Simulation summary

bare Mo(110) surface, inhibitor layer of (dimethylamino)dimethyl(octyl)silane (bound by SiMe2(nOct)(NMe2) → SiC12H28N* + ½ H2), surface cell area 1.54 nm², 0.7 molecules nm⁻² / r2SCAN+rVV10 / work function: 3.58 eV
bare W(110) surface, reaction HfCp(NMe2)3 → C11H22HfN3* + H* (by C-H scission; HfCp(NMe2)3 = (cyclopentadienyl)tris(dimethylamido)hafnium) at a full inhibitor layer of butyl(dimethylamino)dimethylsilane (bound by SiMe2(nBu)(NMe2) → SiC8H20N* + ½ H2; 2.0 per nm²), 1.48 nm² supercell / optB88-vdW//r2SCAN+rVV10 (remark: not checked against measurements) / apparent activation energy relative to the separated reactants: 0.54 eV / ΔE‡ (from the adsorbed state): 1.76 eV / ΔETS, inhibited minus uninhibited surface, each at its best site: 3.06 eV
amidinate ligand loss Al(Me-amd)I2* → AlI2* + Me-amd* on mixed Al/Co-terminated CoAl(110), Me-amd: N,N'-dimethylacetamidinate / r2SCAN+rVV10//rev-vdW-DF2 (remark: the same calculation in rev-vdW-DF2 missed its lab check; an adsorbate has partly split; the energy of spin polarization is rev-vdW-DF2's; close to its periodic image, so may depend on the cell's size; only an estimate, as no saddle converged; the slab's lower magnetic state isn't used; further bonds break past the saddle) / Ea from the adsorbed reactant: 2.84 eV
pristine Ru(0001), ordered monolayer of the carboxylic acid C3H6O2 (R-COOH → RCOO* + ½ H2, R = ethyl), packing density 3.97 molecules/nm², 1 per supercell / rev-vdW-DF2 (remark: this kind of calculation missed its lab check; such changes were mostly too negative) / work-function modification Δϕ due to the coating: -1.67 eV
bare Cu(111) versus AlN(0001), with NH2 on three in four of the top Al atoms and NH3 on the rest, initial uptake of tetrakis(ethylmethylamido)hafnium with no inhibitor, precursor at 10 Pa / transition-state theory on optB88-vdW//r2SCAN+rVV10 (no better than guessing on published processes) (remark: r2SCAN+rVV10 missed its lab check on sticking probabilities; first steps on ideal surfaces, not a film's selectivity; this approach missed its lab check on selectivity; uptake on Cu(111) may be too high) / log10 uptake rate on Cu(111) minus log10 uptake rate on AlN at 150 °C: 6.5 / log10 uptake rate on Cu(111) minus log10 uptake rate on AlN at 250 °C: 6.9 / log10 uptake rate on Cu(111) minus log10 uptake rate on AlN at 350 °C: 6.8
amorphous In-Ga-Zn oxide (In:Ga:Zn = 5:1:6), Zn atom (neighbours O at 1.97, 2.02, 2.02 and 2.05 Å; H at 1.78 Å; nearest metal Zn at 2.76 Å; 1.78 Å from the defect) at interstitial H (charge 0; as H on metal; nearest metals Zn at 1.8 Å, Zn at 1.9 Å, In at 2.1 Å, Zn at 2.1 Å and In at 3.2 Å) / HSE06 on r2SCAN geometries (remark: a learned potential made the glass; the structure isn't a minimum in HSE06; the isotropic part lacks core polarization; this form is never the stable one in HSE06) / isotropic ⁶⁷Zn hyperfine coupling constant: -30.8 MHz / ⁶⁷Zn HFC tensor principal value of least magnitude: -17.7 MHz / zinc-67 principal hyperfine parameter A of intermediate magnitude: -34.9 MHz / ⁶⁷Zn hyperfine principal value (largest in magnitude): -39.9 MHz
non-crystalline In–Ga–Zn oxide with [In]:[Ga]:[Zn] = 1:1:2, 90 O atoms, no defects, quench #6 / r2SCAN (remark: not checked against measurements; a learned potential made the glass) / initial-state ΔBE(O 1s), avg. of the 3 atoms bonded to 1 In + 2 Ga vs. avg. of all O: 0.00 eV / mean initial-state O 1s BE of the 8 atoms with a first shell of 1 In, 1 Ga and 1 Zn minus that of all O atoms: -0.18 eV / mean initial-state O 1s BE of the 13 atoms with a first shell of 1 In, 1 Ga and 2 Zn minus that of all O atoms: 0.14 eV / initial-state ΔBE(O 1s), avg. of the 9 atoms bonded to 1 In + 3 Zn vs. avg. of all O: -0.04 eV / average initial-state chemical shift in O 1s binding energy for the 3 sites that are 4-fold coordinated by zinc, referenced to the mean over all oxygen sites: 0.08 eV
Cu atom dissolved interstitially in amorphous TiSi2O6, net charge +1, mean of the cells / DD-PBE0 on r2SCAN geometries (remark: not checked against measurements; a learned potential made the glass) / Em for migration 10 Å away from the lowest-energy site: 0.86 eV